Calculated properties

## FeNiB (space group No. 46), biaxially strained by +2.4% in the (001) plane
DFT-PBEsol results
cell length a: 4.287 Å
b: 5.109 Å
cell length c: 4.852 Å
crystal density: 7.835 g cm⁻³
mean distance to the closest neighbouring atom: 2.121 Å
shortest Fe nearest-neighbour distance: 2.133 Å

## germanium carbide (space group No. 156)
DFT (LDA) results
m_e*: 0.43 m_0

## CdGeI4 (space group No. 6)
PBEsol+D3(BJ) results
calculated direct gap E_g,dir: 2.124 eV

## GePtS2Se2 (space group No. 156), biaxially strained by +3% in the (0001) plane
PBE+D3(BJ) results
strain energy: 16.52 meV atom⁻¹
mean biaxial stress (tension positive): 4.383 GPa